Simulation summary

## zinc beryllium oxide ZnBe31O32 (space group #215)
r²SCAN results
ρ_calc: 3.19 g/cm3
energy above the convex hull of competing phases: 24 meV/atom
cohesive energy Ec: 6.20 eV/atom